ωB97X-D3(BJ) predicts that MoO2I2 + SiH2Cl2 → MoO(SiH2ClO)ClI2 (addition, gas phase) has a Hirshfeld charge of the molybdenum atom in the product of 0.77 e and a Hirshfeld charge of the silicon atom in the product of 0.41 e.
r2SCAN gives the 14 non-hydroxyl O atoms (those within 4 Å of the defect) at interstitial H (charge +1; as a hydroxyl; nearest metals Ga at 2.3 Å, Ga at 2.3 Å, Zn at 2.7 Å, In at 2.8 Å and Zn at 3.0 Å) in a-InGaZnO (In:Ga:Zn = 2:1:2) (remark: not checked against measurements; a learned potential made the glass; without the cell's charged background, about 0.2 eV higher per unit of positive charge) an average initial-state O 1s core-level binding energy shift relative to the same atoms in the defect-free structure of 0.22 eV.
ωB97M-V/SMD//B3LYP-D4 with no outer waters gives the [Cu(C6H5O2)(H2O)3]⁺ cation in water (square pyramidal, doublet, ligand bound by 1 phenolic O and 1 phenolic OH, protonated at coordinated phenolic O; ligand, in any protonation state: catecholate) an IAO partial charge of Cu of 1.45 e, an intrinsic atomic orbital charge on the catecholate ligand of -0.69 e, a mean IAO partial charge on the H₂O ligands of 0.08 e, a q_IAO(most positive H) of 0.446 e and a spin density condensed to the copper atom of 0.76.
r²SCAN on r²SCAN+rVV10 geometries gives an N atom (bonded to 3 H, and to Si of the surface) of intact adsorbed NH3 on bare Si(100) slab with p(2×2) dimer buckling (surface concentration Γ = 0.85 nm⁻²) a Bader effective charge of nitrogen in the ground state of -1.39 e, a N Bader charge (core-hole state, incl. hole charge) of -1.36 e and a screening electrons gained by the adsorbate with the core hole (Bader count, which overstates charge transfer) of 0.29.
r²SCAN on r²SCAN+rVV10 geometries gives one Ar atom in densified amorphous SiO2 (remark: not checked against measurements; the glass is a bond-switching model) a permeation energy barrier ΔE_perm (top of the easiest pathway through the glass, with the free gas as zero), median value for 5 cells of 2.48 eV and an overall diffusion barrier along the optimal minimum-energy path (MEP) through the glass, referenced to the lowest-energy site (5-cell median) of 2.19 eV.
r²SCAN+rVV10//rev-vdW-DF2 gives the cyclic surface species cyclo[CH(SiCl)CHCHCHCH] on the mixed cobalt/silicon-terminated CoSi2(110) face (remark: the same calculation in rev-vdW-DF2 missed its lab check) a formation energy referenced to gas-phase HCl, SiH4, CH4 and H2 of 3.95 eV.
ωB97M-V//PBE0-D3(BJ) gives the gas-phase reaction YCp3(SMe2) → YCp3 + Me2S (remark: not checked against measurements) a BDE_298 of 65.8 kJ mol⁻¹, a ΔrG (298 K, 1 bar) of 18 kJ mol⁻¹, a ΔrG (500 K, 1 bar) of -15 kJ mol⁻¹ and a ΔrG (700 K, 1 bar) of -47 kJ mol⁻¹.
transition-state theory on r²SCAN+rVV10 predicts that the reaction MoO2(acac)2 → C10H13MoO6* + H* (by C-H scission; MoO2(acac)2 = bis(acetylacetonato)dioxomolybdenum) at a full inhibitor layer of acetic acid (bound by AcOH → C2H3O* + O* + ½ H2; 3.9 per nm²) on bare Mo(110) (1.54 nm² cell, gas at 10 Pa) (remark: not checked against measurements; with estimated vibrations) has a log10 of the pre-exponential factor for the reaction from the adsorbed state in s⁻¹ at 250 °C of 13.1 and a log10 of the surface reaction rate constant relative to the adsorbed state, k in s⁻¹, T = 250 °C of -21.5.
TASK predicts that interstitial O near a-SiO2 on a-InGaZnO4, model 2 (in amorphous InGaZnO4, 1.1 Å from interface 2, coordinated by 2 In and 1 Zn in charge state +2 and by 2 In and 1 Zn in charge state -2) (remark: one site in one model; one charge is only metastable; the glass itself may hold the carrier; the defect moves or rebonds away from this site; the same calculation in HSE06 missed its lab check) has a (+2/+1) charge transition level above the VBM of amorphous InGaZnO4 of -0.55 eV.
HSE06 ΔSCF on r²SCAN geometries predicts that an O atom (neighbours Zn at 1.90 Å (which has 4 O), Zn at 1.94 Å (3 O), Zn at 2.01 Å (4 O), Zn at 2.06 Å (3 O); 2.82 Å from the defect) at an O vacancy (charge 0; the missing O was bonded to 4 Zn; nearest metals Zn at 1.5 Å, Zn at 1.7 Å, Zn at 2.0 Å, Zn at 2.1 Å and Zn at 2.8 Å) in amorphous Ga-Zn-O with Ga:Zn = 1:5 (remark: not checked against measurements; a learned potential made the glass) has an O 1s XPS binding energy shift vs. the mean over O atoms in the defect-free film of -0.26 eV.
harmonic transition-state theory on rev-vdW-DF2 predicts that the elementary step MoNCl* → MoN* + Cl* on β-Mo2N(001) (Mo/N termination) (remark: this method missed its lab check on barriers; the saddle has no imaginary mode on a rigid slab) has a log10(k1/s⁻¹), forward step, T = 200 °C of 5.1, a log10(k1/s⁻¹), forward step, T = 300 °C of 6.5, a log10(k1/s⁻¹), forward step, T = 400 °C of 7.4 and a log10 of the reverse rate constant in s⁻¹ at 300 °C, per site at unit coverages of 11.6.
PBEsol on r²SCAN+rVV10 geometries predicts that a vacuum-separated Hf0.5Zr0.5O2 (001) slab containing 6 cation planes and constructed from the tetragonal structure (space group P42/nmc) (indices defined for lattice constants 3.6, 3.6, 5.2 Å, hafnium and zirconium occupying alternate planes, double-sided adsorption with 2 H2O per side in a 26 Å² cell) (remark: not checked against measurements) has a ΔE_bulk of the parent phase relative to the m-phase (P21/c) of 106.7 meV per cation.
r²SCAN+rVV10 gives the ligand transfer O* + Hacac → O-H* + acac*, which hands acac to a top Al atom (originally bonded to 3 O) on clean surface of amorphous Al2O3 (simulation cell with a 1.11 nm² cross-section parallel to the surface) (remark: one patch of a glass that a learned potential made) a length of the newly formed O-Al bond in the product of 1.84 angstrom and a length of the newly formed H-O bond in the product of 0.96 angstrom.
r²SCAN+rVV10//rev-vdW-DF2 gives the reaction Ta(NH3)Br4* → Ta(NH3)Br3* + Br* on N-terminated ε-TaN(10-11) (remark: the same calculation in rev-vdW-DF2 missed its lab check) an activation energy from the adsorbed reactant of 0.00 eV.
scalar-relativistic ωB97M-V gives a neutral Kr atom interacting with a neutral Cs atom in vacuum (most stable electronic state found, E = 0 for the dissociated atoms) (remark: not checked against measurements) an interatomic potential energy U(r) at r = 3.5 Å of 0.083 eV and an interatomic potential energy U(r) at r = 3.75 Å of 0.038 eV.
PBE0-D3(BJ) gives the gas-phase reaction Te(OEt)2 → Te(OEt) + OEt a Te-O bond length to the leaving ligand in the reactant of 1.944 angstrom, a Wiberg-Mayer bond order to the leaving group (total) of 0.82, a relaxed bond force constant k_relaxed for the bond that dissociates of 321 N/m, a q_Bader(LG), reactant (LG = leaving group) of -0.56 e and a ΔE_elec for dissociation into unrelaxed fragments of 254 kJ mol⁻¹.